DFT results

r²SCAN+U shifted to the HSE06 gap gives LaBi3Cr4O12 (Pm) a principal refractive index at 589 nm (axis inclined 20° to c) of 2.54, a refractive index n_b at 589 nm of 2.55 and a 589 nm refractive index along an indicatrix axis inclined at 20° to a of 2.57.